Q: What does DFT (PBEsol) give for a cluster of 3 Nb atoms on the 2×1-reconstructed Si(100) surface with one H adsorbed on each dimer atom (lowest-energy configuration found, surface reaction allowed) (remark: the same calculation in r2SCAN+rVV10 missed its lab check; an atom lies within the surface; it reacts with the surface, and a lower structure may well be missing; the program warned about an electronic state)?
A: The binding energy per atom against free atoms (positive if bound) is 6.43 eV.